{"formula": "AlInSeTe", "sg": "P3m1", "case": "-0.8% (0001) biaxial strain", "xc": "rev-vdW-DF2", "lattice constant a [Å]": 4.023, "lattice constant c [Å]": 17.20, "density [g/cm³]": 4.798, "mean distance to the nearest neighbour [Å]": 2.656, "shortest distance from Se to its first shell of neighbours [Å]": 2.551, "longest distance from Se to its first shell of neighbours [Å]": 2.670}
{"formula": "AlInCu₂O₄", "sg": "Imm2", "case": "-1% (100) biaxial strain", "xc": "DFT-PBE", "lattice constant a [Å]": 3.127, "lattice constant b [Å]": 22.79, "lattice constant c [Å]": 5.428, "density [g/cm³]": 5.716, "mean distance to the nearest neighbour [Å]": 1.895, "shortest distance from Al to its first shell of neighbours [Å]": 1.898}